{"formula": "Ba2Al7Ge", "sg": "No. 115", "xc": "r2SCAN", "nearest neighbours (Al–Al) [Å]": 2.69, "nearest neighbours (Al–Ge) [Å]": 2.69, "nearest neighbours (Ba–Al) [Å]": 3.54}
{"formula": "SrAu3Ge", "sg": "No. 107", "xc": "r2SCAN", "nearest neighbours (Au–Ge) [Å]": 2.48, "nearest neighbours (Sr–Au) [Å]": 3.39}
{"formula": "Co3Sn5Ge", "sg": "No. 12", "xc": "r2SCAN", "nearest neighbours (Co–Ge) [Å]": 2.30, "nearest neighbours (Co–Sn) [Å]": 2.45}
{"formula": "LaPd2P2", "sg": "No. 129", "xc": "r2SCAN", "nearest neighbours (Pd–P) [Å]": 2.42, "nearest neighbours (La–P) [Å]": 3.20}
{"formula": "Rb2Cu2PdBr6", "sg": "C2/m", "xc": "r²SCAN+rVV10", "nearest neighbours (Cu–Br) [Å]": 2.33, "nearest neighbours (Pd–Br) [Å]": 2.46, "nearest neighbours (Rb–Br) [Å]": 3.41}
{"formula": "K4HfSe4", "sg": "No. 137", "xc": "r²SCAN+rVV10", "nearest neighbours (Hf–Se) [Å]": 2.50, "nearest neighbours (K–Se) [Å]": 3.29}
{"formula": "Y3Ir2Zn9", "sg": "No. 71", "xc": "r2SCAN", "nearest neighbours (Zn–Zn) [Å]": 2.50, "nearest neighbours (Ir–Zn) [Å]": 2.59, "nearest neighbours (Y–Zn) [Å]": 2.96, "nearest neighbours (Y–Ir) [Å]": 2.98}
{"formula": "GdBiBr6", "sg": "No. 5", "xc": "r²SCAN+rVV10", "nearest neighbours (Gd–Br) [Å]": 2.83, "nearest neighbours (Bi–Br) [Å]": 2.87}
{"formula": "Sc4RuAl3", "sg": "No. 123", "xc": "r2SCAN", "nearest neighbours (Sc–Ru) [Å]": 2.77, "nearest neighbours (Sc–Al) [Å]": 2.91}
{"formula": "KTlPdBr6", "sg": "No. 5", "xc": "r²SCAN+rVV10", "nearest neighbours (Pd–Br) [Å]": 2.43, "nearest neighbours (Tl–Br) [Å]": 2.63, "nearest neighbours (K–Br) [Å]": 3.19}
{"formula": "NdIr3B2", "sg": "P6/mmm", "xc": "r2SCAN", "nearest neighbours (Ir–B) [Å]": 2.23, "nearest neighbours (Nd–Nd) [Å]": 3.12}
{"formula": "Ba3HfS5", "sg": "I4/mcm", "xc": "r²SCAN+rVV10", "nearest neighbours (Hf–S) [Å]": 2.35, "nearest neighbours (Ba–S) [Å]": 3.07}
{"formula": "La6NiRhIr2", "sg": "R3", "xc": "r2SCAN", "nearest neighbours (La–Ni) [Å]": 2.84, "nearest neighbours (La–Rh) [Å]": 2.88, "nearest neighbours (La–Ir) [Å]": 2.89}
{"formula": "Sc2MnZn16", "sg": "No. 160", "xc": "r2SCAN", "nearest neighbours (Zn–Zn) [Å]": 2.49, "nearest neighbours (Mn–Zn) [Å]": 2.62, "nearest neighbours (Sc–Zn) [Å]": 2.94}
{"formula": "Cs2Rb2KSb2As2", "sg": "C2/m", "xc": "r²SCAN+rVV10", "nearest neighbours (As–As) [Å]": 2.46, "nearest neighbours (Sb–As) [Å]": 2.63, "nearest neighbours (Rb–As) [Å]": 3.65, "nearest neighbours (Cs–As) [Å]": 3.68, "nearest neighbours (K–Sb) [Å]": 3.68}
{"formula": "RbNaCoBr4", "sg": "No. 11", "xc": "r²SCAN+U+rVV10", "nearest neighbours (Co–Br) [Å]": 2.39, "nearest neighbours (Na–Br) [Å]": 2.90, "nearest neighbours (Rb–Br) [Å]": 3.30}
{"formula": "TaRu6Al5", "sg": "No. 65", "xc": "r2SCAN", "nearest neighbours (Ru–Al) [Å]": 2.57, "nearest neighbours (Ta–Ru) [Å]": 2.64}
{"formula": "YMgAgZn", "sg": "No. 216", "xc": "r2SCAN", "nearest neighbours (Mg–Ag) [Å]": 2.98, "nearest neighbours (Y–Ag) [Å]": 2.98, "nearest neighbours (Y–Zn) [Å]": 2.98}
{"formula": "Ta2Pt9In", "sg": "P4/mmm", "xc": "r2SCAN", "nearest neighbours (Ta–Pt) [Å]": 2.71, "nearest neighbours (Pt–Pt) [Å]": 2.78, "nearest neighbours (Pt–In) [Å]": 2.81}
{"formula": "La3ScIn2", "sg": "Ibam", "xc": "r2SCAN", "nearest neighbours (Sc–In) [Å]": 3.15, "nearest neighbours (La–In) [Å]": 3.30}
{"formula": "K2Ca2USe6", "sg": "No. 12", "xc": "r²SCAN+rVV10", "nearest neighbours (U–Se) [Å]": 2.70, "nearest neighbours (Ca–Se) [Å]": 2.93, "nearest neighbours (K–Se) [Å]": 3.27}
{"formula": "NaTlN", "sg": "No. 12", "xc": "r2SCAN", "nearest neighbours (N–N) [Å]": 1.16, "nearest neighbours (Na–N) [Å]": 2.52, "nearest neighbours (Tl–Tl) [Å]": 3.24}
{"formula": "RbPu3F10", "sg": "No. 225", "xc": "r2SCAN", "nearest neighbours (Pu–F) [Å]": 2.32, "nearest neighbours (Rb–F) [Å]": 2.89}
{"formula": "Y6ZnSe2S3", "sg": "C2/m", "xc": "r2SCAN", "nearest neighbours (Y–S) [Å]": 2.79, "nearest neighbours (Y–Zn) [Å]": 2.80, "nearest neighbours (Y–Se) [Å]": 2.88}